Calculations on a surface Rh atom (bonded to 9 Rh, and to 2 C of the adsorbate; 0.2 Å above the adsorbate-free surface's top heavy atom; one of 2 alike) beside intact adsorbed thiophene on adsorbate-free Rh (111) facet (at a coverage of 1.01/nm²) with RPBE ΔSCF on r2SCAN+rVV10 geometries (remark: its lab check passed, but had no case like this; at best metastable, as a reacted form is lower) yield a core-level Rh 3d5/2 binding energy (from the Fermi level, calibrated to one measured line) of 307.25 eV and a core-level Rh 3d5/2 binding-energy shift (relative to the substrate's own line) of 0.03 eV.